Computed values

Q: What does LAK on r²SCAN geometries give for an O atom (bonded to 2 In and 2 Zn; 3.40 Å from the defect) at an O vacancy (charge +2; the missing O was bonded to 2 In and 1 Ga; nearest metals In at 2.5 Å, Ga at 3.0 Å, In at 3.0 Å, Zn at 3.1 Å and In at 3.3 Å) in low-density amorphous structure of InGaZnO4 at 5.53 grams per cubic centimetre (remark: such values missed their lab check; a learned potential made the glass)?
A: The quadrupole coupling C_Q of ¹⁷O is 2.13 MHz.